First-principles data

According to DFT-HSE06, Ga3B2NP4 (#160) (remark: doubtful: it includes the strain energy of another functional's geometry) has a formation energy of -0.22 eV/atom.
At the DFT-r2SCAN level, MoO2 (Fm-3m) shows a formation energy of -1.98 eV/atom. As measured, MoO2 (monoclinic, P21/c) has a formation enthalpy of -590 kJ/mol (298 K).
At the SevenNet-0 (machine-learned potential) level, HfCo2B2 (#139) shows a formation energy of -0.69 eV/atom.
At the DFT-PBEsol level, RhAg8 (I4/mmm) shows a formation energy of 0.08 eV/atom.
According to vdW-DF-cx, LaScNi4 (#191) (remark: doubtful: it includes the strain energy of another functional's geometry) has a formation energy of -0.28 eV/atom.
According to DFT (LDA), NbSiSb (P4/nmm) (remark: doubtful: it includes the strain energy of another functional's geometry) has a formation energy of -0.51 eV/atom.
According to DFT-HSE06, LaCoBN (#129) (remark: doubtful: it includes the strain energy of another functional's geometry) has a formation energy of -0.82 eV/atom.
According to DFT-HSE06, In4Al4Se3S5 (#6) (remark: doubtful: it includes the strain energy of another functional's geometry) has a formation energy of -0.77 eV/atom.
At the rVV10 level, MgCd2Cl6 (#12) shows a formation energy of -1.55 eV/atom.
At the DFT-PBEsol level, TiAg2F8 (#164) shows a formation energy of -2.07 eV/atom.
According to SCAN+rVV10, calcium molybdenum oxide (#125) has a formation energy of -2.81 eV/atom. As measured, CaMoO4 (powellite, tetragonal, I41/a) has a formation enthalpy of -1546 kJ/mol (298 K).
According to rSCAN, Cs2NaScH6 (#225) (remark: doubtful: it includes the strain energy of another functional's geometry) has a formation energy of -0.37 eV/atom.